Calculated properties

| compound | space group | system | theory | remark | E_surf [J/m2] |
|---|---|---|---|---|---|
| (101) Al9Ir2La surface | No. 141 | - | r2SCAN | - | 1.13 |
| (210) InBa2 surface | No. 62 | - | r2SCAN | perhaps lowered by a distortion | 0.41 |
| (001) B1 BiLa surface | - | - | r2SCAN | - | 0.51 |
| (510) Zr3P surface | No. 86 | - | PBEsol | - | 2.02 |
| (31-1) CuBi5S8 surface | No. 5 | - | r2SCAN+rVV10 | - | 0.47 |
| (001) ordered Ga1.75Al0.25Se5 surface | No. 8 | - | r2SCAN+rVV10 | - | 0.24 |
| (101) ordered Hf0.75Zr0.25O2 surface | No. 115 | - | r2SCAN | - | 1.09 |
| Sc6O | R-3 | (2-1-13) surface | r2SCAN+rVV10 | - | 1.34 |
| (10-11) Ti3AlN2 MAX phase surface | - | - | r2SCAN | - | 1.98 |
| (10-10) Bi3NiTh5 surface | No. 193 | no spin | r2SCAN | - | 0.83 |
| (101) HfCuNaSe3 surface | No. 62 | - | r2SCAN | - | 0.40 |
| TmNi3Ga2 | P6/mmm | (30-31) surface, no spin | r2SCAN | - | 1.67 |